First-principles data

rhombohedral Bi [R-3m], uniaxial strain ε = -1.5% along [11-20] / WC (remark: doubtful: the k-mesh, or the interpolation on it, may be too coarse) / electronic density of states near the Fermi level (within about 0.2 eV): 0.127 states/eV per atom